DFT results

compound; symmetry; method; result; experiment
UPd2Al3; No. 191; r2SCAN meta-GGA; "√⟨v_F²⟩ 5.88 10⁵ m/s; plasma frequency ωp along a 3.42 eV; plasma frequency along the b axis 3.42 eV; ωp (E ∥ c) 4.52 eV"; -
CrCu3Si8P12; No. 1; HSEsol; enthalpy of formation -0.2 eV per atom; -
NaV3O7; No. 62; HSE06 hybrid DFT; volume 13 Å³/atom; -
LaBr2F; No. 194; r2SCAN meta-GGA; magnetic moment per atom 0.0 μ_B/atom; -
CaGa2; No. 194; DFT (PBEsol); volume 20 Å³/atom; -
anti-Th3P4-type La4Sb3; -; r²SCANh; calculated electronic band gap 0.0 eV; band gap 0 eV (anti-Th3P4 type, a metal, no gap)
Co5Ir4; I4/mmm; r2SCAN meta-GGA; "G-modulus 125 GPa; Young's modulus 324 GPa"; -
Sr8As5I; I-4; r²SCAN+rVV10; "density 4.62 g/cm³; E_compound − E_competing phases -9 meV/atom; E_coh 3.77 eV per atom"; -
rock-salt lutetium monosulfide; No. 225; r2SCAN meta-GGA; magnetic moment per atom 0.0 μ_B/atom; -
NaErGeO4; Pnma; r2SCAN meta-GGA; O vacancy formation energy E_vac at the surface 3.62 eV; -
PdPtTe3; R-3m; r²SCAN+rVV10; "density 9.55 g/cm³; E_compound − E_competing phases 13 meV/atom; E_coh 4.01 eV per atom; electronic density of states at the Fermi level N(EF) 0.31 per eV per atom"; -
Ba2PdCu; No. 160; r2SCAN meta-GGA; bulk modulus K 18 GPa; -